With rigid-ion Morse (force field), we obtain for Li₂MgGeO₄ in C2/m, No. 12 a bulk modulus B0 of 135 GPa. With SevenNet-l3i5 (machine-learned potential), we obtain for SnSi₅C₆ in Cm, No. 8 a bulk modulus B0 of 194 GPa.